Calculations on the reaction B-N + NH3 → B-NH2 + H-N of one molecule with one B-N bond in non-crystalline SiBCN with 8 atom % H (represented by Si<sub>28</sub>B<sub>24</sub>N<sub>54</sub>C<sub>8</sub>H<sub>10</sub>) (at one 1.58 Å bond picked as typical, with the attacked B bonded to 3 N, and the leaving N to 3 B and 1 Si at angles of 103°, 106° and 136° to the bond, at the transition state) with r²SCAN+rVV10 (remark: the glass is a bond-switching model) yield a Bader charge of the attacked B of 2.29 e, a Bader charge of the leaving N of -2.20 e, a Bader charge of the molecule's N of -1.65 e and a Bader charge of the transferred H of 0.52 e.
Calculations on the gas-phase ion-pair formation e⁻ + TiCpBr → TiCp⁺ + Br⁻ + e⁻ with B2GP-PLYP-D3(BJ)//ωB97X-D3(BJ) (remark: not checked against measurements) yield a thermochemical threshold energy at 0 K of 7.19 eV.
With ωB97M-V without VV10//ωB97X-D3(BJ), we obtain for gaseous TiFCl (name: chlorofluorotitanium) (remark: not checked against measurements) a mean static electronic polarizability of 8.91 Å³.
Calculations on the reaction [C2H3O2]* + Ru(chd)(CO)3 → [C2H3O2]Ru(chd)(CO)2* + CO (Ru(chd)(CO)3 = tricarbonyl(1,3-cyclohexadiene)ruthenium) at a full inhibitor layer of acetic acid (bound by AcOH → C2H3O2* + ½ H2; 7.6 per nm²) on bare Ru(0001) (1.57 nm² cell) with rev-vdW-DF2//r²SCAN+rVV10 (remark: not checked against measurements) yield a reaction energy (from the separated reactants to the adsorbed products) of 1.41 eV and a reaction energy (from the separated reactants to the separated products) of 1.54 eV.